First-principles data

formula  space group  theory  formation energy per atom [eV per atom]  experimental value
Bi1 Ga2 In8  C2/m, no. 12  r²SCAN  0.06  -
MgH$_{2}$ (magnesium hydride)  Pbca, no. 61  r²SCAN  -0.22  MgH2 (P42/mnm): formation enthalpy = -75.6 kJ/mol
B2 Co1 Fe4 P1  I4/mcm, no. 140  r²SCAN  -0.26  -
Ba1 F5 In1  P2$_{1}$/c, no. 14  r²SCAN  -3.43  -